Calculated properties

DFT (r2SCAN) run on Ca5Ba7 [C2/m] finished: saturation magnetisation μ_0M_s = 0.014 T, spin polarization of the density of states at the Fermi level = 12 %
DFT (r2SCAN) run on ZrRhPt6 [P4/mmm] finished: saturation magnetisation μ_0M_s = 0.18 T, spin polarization of the density of states at the Fermi level = -35 %